{"formula": "amorphous InGaZnO4 with a low mass density of 4.75 g cm⁻³", "case": "Ga atom (neighbours O at 1.92, 1.94, 1.99 and 1.99 Å; H at 1.66 Å; nearest metal Zn at 2.71 Å; 1.66 Å from the defect) at an O vacancy holding one H (charge -1; as H on metal; the missing O was bonded to 1 In, 1 Ga and 2 Zn; nearest metals Zn at 1.7 Å, Ga at 2.0 Å, Zn at 2.3 Å, In at 2.5 Å and Zn at 3.2 Å)", "xc": "LAK ΔSCF on r²SCAN geometries", "remark": "not checked against measurements; a learned potential made the glass; it may ionize in a larger cell; metals trap two of the electrons, and in HSE06 such forms are almost never as stable as charge +1; without the cell's charged background, about 0.2 eV higher per unit of positive charge", "Ga 2p core-level binding energy shift relative to the Ga average in the defect-free film [eV]": -0.10}
{"formula": "a-Ga2O3", "case": "Ga atom (neighbours O at 1.84, 1.86, 1.89 and 1.90 Å; nearest metal Ga at 3.18 Å), pristine, quenched model 3", "xc": "HSE06 ΔSCF on r²SCAN geometries", "remark": "not checked against measurements; a learned potential made the glass", "Ga 2p core-level binding energy shift relative to the Ga average in the defect-free film [eV]": 0.03}
{"formula": "amorphous In-Ga-Zn oxide (In:Ga:Zn = 2:1:1)", "case": "Ga atom (neighbours O at 1.85, 1.92, 1.92 and 1.95 Å; H at 1.90 Å; nearest metal In at 2.99 Å; 1.9 Å from the defect) at interstitial H (charge -1; as H on metal; nearest metals Ga at 1.9 Å, In at 2.0 Å, Zn at 2.5 Å, In at 3.0 Å and In at 3.1 Å)", "xc": "r²SCAN ΔSCF", "remark": "not checked against measurements; a learned potential made the glass; usually not the lowest form at this charge; without the cell's charged background, about 0.2 eV higher per unit of positive charge", "Ga 2p core-level binding energy shift relative to the Ga average in the defect-free film [eV]": 0.07}
{"formula": "non-crystalline In–Ga–Zn oxide with [In]:[Ga]:[Zn] = 1:3:2", "case": "Ga atom (neighbours O at 1.84, 1.92, 1.96 and 1.99 Å; H at 1.80 Å; nearest metal Zn at 2.87 Å; 1.8 Å from the defect) at an O vacancy holding one H (charge +1; as H on metal; the missing O was bonded to 2 In and 1 Ga; nearest metals Ga at 1.8 Å, In at 2.1 Å, In at 2.2 Å, Ga at 3.1 Å and Ga at 3.2 Å)", "xc": "HSE06 ΔSCF on r²SCAN geometries", "remark": "not checked against measurements; a learned potential made the glass; without the cell's charged background, about 0.2 eV higher per unit of positive charge", "Ga 2p core-level binding energy shift relative to the Ga average in the defect-free film [eV]": 0.81}
{"formula": "amorphous SiO2 on β-Ga2O3(001)", "case": "Ga atom (bonded to 6 O at 1.89 to 2.12 Å; 1.9 Å into the β-Ga2O3 from the interface) in a stack", "xc": "r²SCAN ΔSCF on HSE06 geometries", "remark": "atoms' shifts narrowly missed their lab check; one small model of the interface", "EB(Ga 2p) − mean EB(Ga 2p, β-Ga2O3 interior) [eV]": 0.36}
{"formula": "amorphous gallium zinc oxide with an atomic Ga:Zn ratio of 1:1", "case": "Ga atom (with a share of the trapped electrons; neighbours O at 1.83, 1.87 and 1.96 Å; nearest metal Ga at 2.48 Å; 2.41 Å from the defect) at an O vacancy holding one H (charge -1; as H on metal; the missing O was bonded to 2 Ga and 1 Zn; nearest metals Ga at 1.9 Å, Zn at 1.9 Å, Ga at 2.4 Å, Zn at 3.2 Å and Ga at 3.3 Å)", "xc": "LAK ΔSCF on r²SCAN geometries", "remark": "not checked against measurements; a learned potential made the glass; metals trap two of the electrons, and in HSE06 such forms are almost never as stable as charge +1; without the cell's charged background, about 0.2 eV higher per unit of positive charge", "Ga 2p core-level binding energy shift relative to the Ga average in the defect-free film [eV]": -0.71}
{"formula": "amorphous In-Ga-Zn oxide (In:Ga:Zn = 3:1:2)", "case": "Ga atom (neighbours O at 1.83, 1.84 and 1.85 Å; H at 1.60 Å; nearest metal Ga at 3.10 Å; 1.6 Å from the defect) at an O vacancy holding two H (charge +2; as one H on metal and a hydroxyl; the missing O was bonded to 2 In and 1 Ga; nearest metals Ga at 1.8 Å, In at 2.2 Å, In at 2.4 Å, Ga at 3.4 Å and Zn at 3.5 Å)", "xc": "HSE06 ΔSCF on r²SCAN geometries", "remark": "not checked against measurements; a learned potential made the glass; without the cell's charged background, about 0.2 eV higher per unit of positive charge", "Ga 2p core-level binding energy shift relative to the Ga average in the defect-free film [eV]": 0.51}
{"formula": "CuAu-I ordered In0.5Ga0.5As", "sg": "P-4m2", "case": "H–vacancy defect pair (H_i–V_In), In and Ga in alternate (001) planes (the real alloy is mostly random), charge -2, atom: Ga with 4 As at 2.44 to 2.52 Å, 4.1 Å from the defect", "xc": "r²SCAN ΔSCF", "remark": "such values missed their lab check, which had only other elements; one k-point can split like atoms by about 0.3 eV", "Ga 2p core-level shift relative to the perfect crystal [eV]": -0.58, "initial-state Ga 2p binding-energy shift with respect to the pristine crystal [eV]": -0.57, "final-state term of the Ga 2p CLS (referenced to the defect-free bulk) [eV]": -0.01}
{"formula": "hexagonal gallium nitride", "case": "vacancy–vacancy defect pair (VN–VGa), charge 0, atom: Ga with 4 N at 1.86 to 2.00 Å, 3.1 Å from the defect", "xc": "HSE06 ΔSCF on r²SCAN geometries", "remark": "such values missed their lab check, which had only other elements", "Ga 2p core-level shift relative to the perfect crystal [eV]": -0.67}
{"formula": "non-crystalline In–Ga–Zn oxide with [In]:[Ga]:[Zn] = 10:1:1", "case": "Ga atom (with a share of the trapped electrons; neighbours O at 1.85 and 1.86 Å; nearest metal In at 2.90 Å; 2.86 Å from the defect) at an O vacancy holding one H (charge -1; as H on metal; the missing O was bonded to 3 In; nearest metals In at 2.1 Å, In at 2.2 Å, In at 2.4 Å, Ga at 2.9 Å and In at 3.5 Å)", "xc": "r²SCAN ΔSCF", "remark": "not checked against measurements; a learned potential made the glass; it may ionize in a larger cell; metals trap two of the electrons, and in HSE06 such forms are almost never as stable as charge +1; includes a lasting rearrangement of the glass; without the cell's charged background, about 0.2 eV higher per unit of positive charge", "Ga 2p core-level binding energy shift relative to the Ga average in the defect-free film [eV]": -0.41}
{"formula": "amorphous Ga-Zn oxide (Ga:Zn = 1:2)", "case": "Ga atom (neighbours O at 1.83, 1.84 and 1.84 Å; H at 1.68 Å; nearest metal Zn at 3.01 Å; 1.68 Å from the defect) at an O vacancy holding one H (charge -1; as H on metal; the missing O was bonded to 2 Ga and 1 Zn; nearest metals Zn at 1.6 Å, Ga at 1.8 Å, Zn at 3.0 Å, Ga at 3.2 Å and Zn at 3.3 Å)", "xc": "LAK ΔSCF on r²SCAN geometries", "remark": "not checked against measurements; a learned potential made the glass; metals trap two of the electrons, and in HSE06 such forms are almost never as stable as charge +1; without the cell's charged background, about 0.2 eV higher per unit of positive charge", "Ga 2p core-level binding energy shift relative to the Ga average in the defect-free film [eV]": 0.65}